According to HSE, SnCuHf in P6̄m2 has a formation energy per atom of -0.28 eV atom⁻¹. According to r²SCAN+D3(BJ), NaCsGe₂H₆ in Pm (remark: doubtful: it includes the strain energy of another functional's geometry) has a formation energy per atom of -0.13 eV atom⁻¹.